{"compound": "AlMe2Cl adsorbed on β-Si3N4(0001) with 6.0 NH2 and 6.0 NH per nm²", "system": "non-dissociative adsorption, θ = 0.67 nm⁻²", "method": "r2SCAN+rVV10", "remark": "not checked against measurements; counts from the monomer, though the vapour can be largely dimers", "adsorption energy (negative if bound) [eV]": -1.78}